Computed values

When the gas-phase dissociative electron attachment e⁻ + ZrCl3(OiPr) → ZrCl3⁻ + OiPr is calculated with ωB97M-V//ωB97X-D3(BJ) (remark: not checked against measurements; a ground state's spin is unsure), the thermochemical reaction threshold ΔE(0 K) is 3.64 eV.